Task: estimate the r2SCAN+rVV10 result for the reaction HfCl4 → HfCl3* + Cl* at a full inhibitor layer of diethyl sulfide (bound by Et2S → C4H9S* + ½ H2; 2.7 per nm²), less one molecule per cell, on bare copper(111) (surface cell area 1.48 nm²) (remark: the inhibitors move aside, over an unknown barrier).
Answer: reacting Hf-Cl distance at the transition state 3.09 Å, reacting Hf-Cu distance at the transition state 2.92 Å and reacting Cl-Cu distance at the transition state 2.37 Å

Task: estimate the scalar-relativistic r2SCAN result for the copper–cesium neutral-atom pair in isolation (lowest of the calculated electronic states).
Answer: energy of the next electron configuration found above the lowest (1.3 Å apart) 0.85 eV, energy of the next electron configuration found above the lowest (1.4 Å apart) 0.81 eV, energy of the next electron configuration found above the lowest (1.5 Å apart) 0.81 eV and energy of the next electron configuration found above the lowest (1.6 Å apart) 0.85 eV

Task: estimate the HSE06 result for m-Hf0.75Zr0.25O2 (P21/c) (fully relaxed, single Hf24Zr8O64 SQS).
Answer: computed band gap 5.54 eV

Q: What does r²SCAN give for the Al-rich anti-phase boundary on the (1 1 1) plane with translation vector 1/2[1 -1 1] in NiAl (CsCl structure)?
A: The radius of the largest interstitial hole, to the nearest nucleus is 1.67 Å.

Task: estimate the GGA-PBEsol result for a Cl_i center in bixbyite In2O3 (at the energy minimum of the migration path) (remark: a rival form or path lies close; not checked against measurements).
Answer: relaxation volume (charge +1, Fermi level at the valence band top) 20.5 Å³ and relaxation volume (charge +1, Fermi level at the conduction band bottom) 25.8 Å³

Q: What does r2SCAN+rVV10 give for the reaction aniline → C6H6N* + H* (by C-H scission) on bare Co(0001) (0.84 nm² cell)?
A: The C-H distance at the transition state (a bond that the reaction breaks) is 1.77 Å and the lower bound on the transition state's imaginary frequency is 885 cm-1.

Q: What does rev-vdW-DF2 give for MoOI3 adsorbed on Si-terminated hexagonal MoSi2(10-11) (remark: the surface itself rearranges)?
A: The zero-point energy change on adsorption is 0.02 eV, the net Bader charge on the adsorbate is -1.57 e, the work function change on adsorption (one adsorbate per 1.07 nm²) is -0.19 eV and the highest harmonic wavenumber of the adsorbate is 601 cm-1.

Q: What does DD-r2SCAN give for Pd on Mg's site in MgO (Fm-3m) (in its lowest form at each charge) (remark: not checked against measurements)?
A: The relaxation volume (charge -1, Fermi level at the valence band top) is 10.5 Å³ and the relaxation volume (charge -1, Fermi level at the conduction band bottom) is 0.2 Å³.

Q: What does rev-vdW-DF2 give for the reaction Mo(N(CH3)2)4* → Mo(N(CH3)2)3* + N(CH3)2* on Mo(110) precovered with 11.4 O per nm² (supercell area of 1.75 nm²) (remark: this method missed its lab check on clean surfaces' barriers; the layer has a lower arrangement that the search missed; the saddle has no imaginary mode on a rigid slab; the layer rearranges into a higher form than its reference, and a lower one may exist; getting through the layer probably has a higher barrier; it binds differently on the clean surface)?
A: The energy of the transition state less that on the clean surface, both relative to the gas is 2.03 eV.

Task: estimate the r2SCAN on r2SCAN+rVV10 geometries result for a surface O atom (bonded to Si, and to Si of the adsorbate; 0.4 Å below the adsorbate-free surface's top heavy atom) beside the adsorbed product of the step O-H* + SiMe3(NEt2) → O-SiMe2(NEt2)* + CH4 on amorphous SiO2 with 4.1 OH per nm² (coverage 0.69 per nm²) (remark: one small patch, and a learned potential made the glass; the surface is metastable, as it has a lower form; the product may have lower forms).
Answer: Bader charge of O (ground state) -1.63 e and Bader charge of O (with the core hole, counting its charge) -0.91 e

Q: What does ωB97M-V//ωB97X-D3(BJ) give for the gas-phase dissociation POBr3 → PBr3 + O (remark: not checked against measurements)?
A: The bond dissociation energy at 0 K is 5.03 eV.

Q: What does ωB97M-V//ωB97X-D3(BJ) give for the gas-phase dissociative ionization e⁻ + Ru(allyl)2 → Ru(allyl) + allyl⁺ + 2 e⁻ (remark: not checked against measurements; unsure, as CCSD(T) disagrees; a ground state's spin is unsure)?
A: The thermochemical threshold energy at 0 K is 11.07 eV.

Q: What does rev-vdW-DF2 give for the decomposition of surface-bound Al(CH3)2Cl2 to surface-bound Al(CH3)Cl2 and CH3 on aluminum-terminated Al3Ti(110)?
A: The Al-C distance in the transition state (breaking bond) is 3.68 Å, the magnitude of the transition state's imaginary frequency (rigid slab) is 27 cm-1, the net Bader charge on the adsorbate in the transition state is -0.78 e and the zero-point correction to the forward barrier is -0.02 eV.

Task: estimate the r2SCAN ΔSCF on r2SCAN+rVV10 geometries result for a surface Ga atom (bonded to 3 N, and to N of the adsorbate; 0.1 Å below the adsorbate-free surface's top heavy atom) beside reacted SiMe3(NMe2) (split into C4H12NSi (on Ga and N) and CH3 (on Ga)) on bare GaN(10-10) surface (surface coverage 1.01 nm⁻²) (remark: its lab check passed, but had no case like this; its calibration, in a metal, may not carry over; other products may be lower).
Answer: core-level Ga 2p3/2 binding energy (from the vacuum level of the adsorbate-free surface, calibrated to one measured line) 1121.74 eV

Q: What does B3LYP-D4/C-PCM give for the third transition state in the aqueous cleavage of the Si-N bond of Si(NH2)2-NH in the ring Si(NH2)2NH(SiH2NH)3 (a cluster model of silicon nitride) by HF (3 further explicit waters, etchant at 1 mol/L, associative path; at this point: H transfer)?
A: The Si-N distance (bond to the leaving group) is 1.889 Å and the magnitude of the imaginary frequency is 999 cm-1.

Q: What does ωB97M(2)//PBE0-D3(BJ) give for the gas-phase reaction TiCpEt3 → TiCpHEt2 + C2H4 (remark: not checked against measurements)?
A: The activation enthalpy at 298 K (one step) is 126.0 kJ/mol.

Task: estimate the rev-vdW-DF2 result for SiH3F(a) → SiH3(a) + F(a) on the Ir(111) facet (remark: this method missed its lab check; it probably has a faster way to split; only an estimate, as no saddle converged; a reactant or product has no intact minimum).
Answer: energy of the transition state relative to the gas-phase reactant -0.04 eV

Q: What does r2SCAN+rVV10 give for the reaction B-C + H2 → B-H + H-C of one molecule with one B-C bond in SiBCN (amorphous, 8 at% H, model formula Si28B24N54C8H10) (one typical scissile bond (1.57 Å), attack at B bearing 2 N and 1 C, leaving-group C attached to 2 B and 2 Si at 108°, 113° and 114° to the scissile bond) (remark: the glass is a bond-switching model; this glass's gap and easiest reactions may be those of defects)?
A: The zero-point correction to the energy of the molecule beside the bond before it reacts (relative to the free gas and the empty glass) is 0.17 eV and the zero-point correction to the reaction energy (from the free gas and the empty glass) is 0.30 eV.

Q: What does G0W0@r2SCAN + r2SCAN relaxation energies give for a B_i center in wurtzite AlN (P63mc) (remark: a lower state may be missing; an unsure finite-size correction; the host's gap may be too narrow; not converged with the cell's size; not checked against measurements)?
A: The transition level above valence band (+3/+2) is 2.66 eV.

Q: What does ωB97X-D3(BJ) give for the AlCl3···N2H4 precursor complex on the gas-phase protolysis pathway to Al(NH2NH)Cl2 + HCl (multiplicity: singlet)?
A: The H-Cl distance (bond that the reaction forms) is 2.81 Å and the H-Cl Mayer bond order (bond that the reaction forms) is 0.03.

Q: What does B3LYP-D4/C-PCM give for the aqueous cleavage of the Hf-O bond of Hf(OH)3-OY(OH)2(H2O) (a cluster model of doped or mixed HfO2) by HF (microsolvated by 3 extra waters, 1 mol/L etchant, metal binds the entering ligand first) (remark: this method missed its lab check; the metal has fewer neighbors than in many solids, so may react far more easily than its film; the metal may hold too few waters; ωB97M-V's barriers on metals are below measured ones; forms with a further bridge, which can be much lower, were left out)?
A: The Gibbs energy rise at 25 °C (between the two points that set ωB97M-V's barrier) is 51.4 kJ/mol.

Task: estimate the r²SCAN result for a Zn atom (bonded to 4 O; 3.98 Å from the defect) at an O vacancy holding two H (charge 0; as two H on metals; the missing O was bonded to 2 Ga and 1 Zn; nearest metals Zn at 1.9 Å, Ga at 1.9 Å, Ga at 2.1 Å, Ga at 3.0 Å and Ga at 3.1 Å) in amorphous In-Ga-Zn-O (In:Ga:Zn = 1:1:4) (remark: not checked against measurements; a learned potential made the glass; includes a lasting rearrangement of the glass; with the core hole its sign may differ).
Answer: initial-state Zn 1s binding-energy shift (relative to its element's mean in the defect-free film) -0.01 eV and initial-state Zn 1s binding-energy shift (relative to the same atom without the defect) 0.19 eV

Task: estimate the r²SCAN result for wurtzite-structure Al0.67Sc0.33N with 16.7% of its cation sites occupied by Ga (film orientation (0001), +3% biaxial strain, Al24Sc16Ga8N48 simulation cell, one quasi-random structure) (remark: the same calculation in r2SCAN+rVV10 missed its lab check).
Answer: optical permittivity perpendicular to c 5.24 and optical permittivity along c 5.51

Task: estimate the r2SCAN on r2SCAN+rVV10 geometries result for an O atom (bonded to O and Ga of the surface) of adsorbed atomic O on OH-terminated amorphous InGaZnO4 (6.9 OH nm⁻²) (surface coverage 0.86 nm⁻²) (remark: one small patch, and a learned potential made the glass; the surface is metastable, as it has a lower form; a bond of the surface opens; less sure, as electrons probably drifted into a level that the hole pulls down).
Answer: Bader charge of O (with the core hole, counting its charge) -0.35 e and adsorbate's gain of Bader electrons with the core hole (which overstates the charge transfer) 0.71